Calculated properties

non-crystalline In-Zn oxide of metal composition In:Zn = 1:1, melt-quench model no. 3, without defects by r2SCAN ΔSCF (remark: such values missed their lab check; a learned potential made the glass) → change in the site-averaged binding-energy spacing ΔE_B(O 1s − In 3d) on going from crystalline In2O3 to the sample 0.04 eV, change in the site-averaged binding-energy spacing ΔE_B(O 1s − Zn 2p) on going from crystalline ZnO to the sample -0.50 eV
amorphous multicomponent oxide with In, Ga and Zn cations in a mole ratio of 1:3:2, melt-quench model no. 4, without defects by r2SCAN ΔSCF (remark: such values missed their lab check; a learned potential made the glass) → change in the site-averaged binding-energy spacing ΔE_B(O 1s − In 3d) on going from crystalline In2O3 to the sample 0.42 eV, Δ[E_B(O 1s) − E_B(Ga 2p)] (mean binding energies, relative to crystalline β-Ga2O3) -0.10 eV, change in the site-averaged binding-energy spacing ΔE_B(O 1s − Zn 2p) on going from crystalline ZnO to the sample -0.14 eV
amorphous multicomponent oxide with In, Ga and Zn cations in a mole ratio of 5:1:6, melt-quench model no. 3, without defects by HSE06 ΔSCF on r2SCAN geometries (remark: such values missed their lab check; a learned potential made the glass) → change in the site-averaged binding-energy spacing ΔE_B(O 1s − In 3d) on going from crystalline In2O3 to the sample -0.09 eV, Δ[E_B(O 1s) − E_B(Ga 2p)] (mean binding energies, relative to crystalline β-Ga2O3) -0.47 eV, change in the site-averaged binding-energy spacing ΔE_B(O 1s − Zn 2p) on going from crystalline ZnO to the sample -0.31 eV
amorphous In-Ga-Zn oxide (In:Ga:Zn = 2:1:1), defect-free, quenched sample 1 by LAK ΔSCF on r2SCAN geometries (remark: such values missed their lab check; a learned potential made the glass) → change in the site-averaged binding-energy spacing ΔE_B(O 1s − In 3d) on going from crystalline In2O3 to the sample 0.00 eV, Δ[E_B(O 1s) − E_B(Ga 2p)] (mean binding energies, relative to crystalline β-Ga2O3) -0.33 eV, change in the site-averaged binding-energy spacing ΔE_B(O 1s − Zn 2p) on going from crystalline ZnO to the sample -0.42 eV
amorphous-phase In2O3, melt-quench model no. 4, without defects by r2SCAN ΔSCF (remark: such values missed their lab check; a learned potential made the glass) → change in the site-averaged binding-energy spacing ΔE_B(O 1s − In 3d) on going from crystalline In2O3 to the sample -0.09 eV
amorphous InGaZnO4 quenched at 270 K/ps, melt-quench model no. 1, without defects by HSE06 ΔSCF on r2SCAN geometries (remark: such values missed their lab check; a learned potential made the glass) → change in the site-averaged binding-energy spacing ΔE_B(O 1s − In 3d) on going from crystalline In2O3 to the sample 0.10 eV, Δ[E_B(O 1s) − E_B(Ga 2p)] (mean binding energies, relative to crystalline β-Ga2O3) -0.29 eV, change in the site-averaged binding-energy spacing ΔE_B(O 1s − Zn 2p) on going from crystalline ZnO to the sample -0.34 eV
amorphous In-Ga-Zn oxide (In:Ga:Zn = 3:1:1), defect-free, quenched sample 1 by r2SCAN ΔSCF (remark: such values missed their lab check; a learned potential made the glass) → change in the site-averaged binding-energy spacing ΔE_B(O 1s − In 3d) on going from crystalline In2O3 to the sample -0.04 eV, Δ[E_B(O 1s) − E_B(Ga 2p)] (mean binding energies, relative to crystalline β-Ga2O3) -0.36 eV, change in the site-averaged binding-energy spacing ΔE_B(O 1s − Zn 2p) on going from crystalline ZnO to the sample -0.37 eV
amorphous multicomponent oxide with In, Ga and Zn cations in a mole ratio of 2:3:1, melt-quench model no. 2, without defects by HSE06 ΔSCF on r2SCAN geometries (remark: such values missed their lab check; a learned potential made the glass) → change in the site-averaged binding-energy spacing ΔE_B(O 1s − In 3d) on going from crystalline In2O3 to the sample 0.04 eV, Δ[E_B(O 1s) − E_B(Ga 2p)] (mean binding energies, relative to crystalline β-Ga2O3) -0.20 eV, change in the site-averaged binding-energy spacing ΔE_B(O 1s − Zn 2p) on going from crystalline ZnO to the sample -0.44 eV
amorphous multicomponent oxide with In, Ga and Zn cations in a mole ratio of 4:2:3, melt-quench model no. 1, without defects by LAK ΔSCF on r2SCAN geometries (remark: such values missed their lab check; a learned potential made the glass) → change in the site-averaged binding-energy spacing ΔE_B(O 1s − In 3d) on going from crystalline In2O3 to the sample -0.04 eV, Δ[E_B(O 1s) − E_B(Ga 2p)] (mean binding energies, relative to crystalline β-Ga2O3) -0.35 eV, change in the site-averaged binding-energy spacing ΔE_B(O 1s − Zn 2p) on going from crystalline ZnO to the sample -0.25 eV
amorphous multicomponent oxide with In, Ga and Zn cations in a mole ratio of 1:1:2, melt-quench model no. 1, without defects by HSE06 ΔSCF on r2SCAN geometries (remark: such values missed their lab check; a learned potential made the glass) → change in the site-averaged binding-energy spacing ΔE_B(O 1s − In 3d) on going from crystalline In2O3 to the sample 0.11 eV, Δ[E_B(O 1s) − E_B(Ga 2p)] (mean binding energies, relative to crystalline β-Ga2O3) -0.22 eV, change in the site-averaged binding-energy spacing ΔE_B(O 1s − Zn 2p) on going from crystalline ZnO to the sample -0.34 eV
non-crystalline In-Ga oxide of metal composition In:Ga = 1:5, melt-quench model no. 1, without defects by r2SCAN ΔSCF (remark: such values missed their lab check; a learned potential made the glass) → change in the site-averaged binding-energy spacing ΔE_B(O 1s − In 3d) on going from crystalline In2O3 to the sample 0.27 eV, Δ[E_B(O 1s) − E_B(Ga 2p)] (mean binding energies, relative to crystalline β-Ga2O3) -0.11 eV
amorphous In-Ga-Zn oxide (In:Ga:Zn = 10:1:1), defect-free, quenched sample 3 by LAK ΔSCF on r2SCAN geometries (remark: such values missed their lab check; a learned potential made the glass) → change in the site-averaged binding-energy spacing ΔE_B(O 1s − In 3d) on going from crystalline In2O3 to the sample -0.07 eV, Δ[E_B(O 1s) − E_B(Ga 2p)] (mean binding energies, relative to crystalline β-Ga2O3) -0.33 eV, change in the site-averaged binding-energy spacing ΔE_B(O 1s − Zn 2p) on going from crystalline ZnO to the sample -0.31 eV
amorphous multicomponent oxide with In, Ga and Zn cations in a mole ratio of 1:2:1, melt-quench model no. 1, without defects by LAK ΔSCF on r2SCAN geometries (remark: such values missed their lab check; a learned potential made the glass) → change in the site-averaged binding-energy spacing ΔE_B(O 1s − In 3d) on going from crystalline In2O3 to the sample 0.21 eV, Δ[E_B(O 1s) − E_B(Ga 2p)] (mean binding energies, relative to crystalline β-Ga2O3) -0.16 eV, change in the site-averaged binding-energy spacing ΔE_B(O 1s − Zn 2p) on going from crystalline ZnO to the sample -0.20 eV